AlGa$_{3}$P$_{4}$ [P-43m] was studied in GFN1-xTB (tight binding), where its mean atomic volume equals 22.2 Å^3/atom.